Computed values

1. MgCd₄Zn₃O₈ (space group #156), V_Zn⁰ (site 1 of 3), pure-element reservoirs, 48-atom supercell: PET-OMat-S (machine-learned potential) formation energy 5.0 eV
2. Sr₂ZnGa₄Ge₃ (space group #115), Ge_Ga⁰ (site 3 of 3), pure-element reservoirs, 30-atom supercell: r²SCAN formation energy 0.4 eV
3. Po₂Bi₂Se (space group #166), Se_Bi⁰, pure-element reservoirs, 35-atom supercell: vdW-DF-cx (remark: doubtful: it includes the strain energy of another functional's geometry) formation energy 1.3 eV
4. MnFeGa12 (space group Amm2), neutral Ga vacancy (next to 2 Fe and 9 Ga), 28-atom cell, from the pure elements: GGA-PBEsol formation energy 0.6 eV